At the DFT-LDA level, ordered In0.5Ga0.5As0.25Sb0.75 in Amm2 shows a G_VRH of 27.81 GPa, a Young's modulus (Voigt–Reuss–Hill average) of 71.03 GPa, a ν_H of 0.277 and a theoretical Vickers hardness (H_v, empirical model) of 4.199 GPa.

At the GGA-PBEsol level, Ag2AlBO4 in I-4 shows a G_VRH of 39.44 GPa, a Young's modulus (Voigt–Reuss–Hill average) of 109.3 GPa, an elastic stiffness constant C11 of 226.2 GPa, an elastic stiffness constant C12 of 123.2 GPa and an elastic stiffness constant C13 of 138.2 GPa.